Task: estimate the r2SCAN result for Ni<sub>4</sub>Pd<sub>4</sub>Fe [I4/mmm] (+3% biaxial strain in the (110) plane, other dimensions held).
Answer: mean density of states in a window of roughly ±0.2 eV centred on E<sub>F</sub> 0.800 states/eV per atom, spin polarisation of the electronic states near the Fermi level -66.58 %, maximum local spin moment 3.444 μB, E(ε) − E(0) 26.17 meV atom⁻¹ and mean in-plane stress σ<sub>∥</sub> (positive = tensile) 9.877 GPa

Q: What does PBEsol give for CeLaCd3Pb3 [P-4m2]?
A: The ΔE<sub>f</sub> is -0.37 eV per atom.

Q: What does rVV10 give for C<sub>3</sub>H<sub>5</sub>As<sub>3</sub>O<sub>8</sub> [Cmc2<sub>1</sub>]?
A: The calculated density is 2.993 g/cm³, the mean distance to the closest neighbouring atom is 1.410 Å, the length of lattice vector a is 17.11 Å, the unit-cell edge length b is 9.210 Å, the c-axis length is 5.546 Å and the ⟨d<sub>NN</sub>⟩ (As site, 2-fold coordination) is 1.686 Å.

Q: What does Hartree-Fock give for GaCoLuO<sub>4</sub> [Cm] (at 6 GPa)?
A: The total magnetic moment per atom is 0.00 μB/atom.